DFT results

Task: estimate the r²SCAN result for Ru at the Σ3 (111)[1$\bar{1}$0] symmetric tilt grain boundary in bcc W (substituting for W, 2.87 solute atoms per nm²).
Answer: shortest Ru-W distance 2.44 Å, Bader charge of the Ru solute -0.99 e and expansion normal to the boundary, relative to the clean one -0.13 Å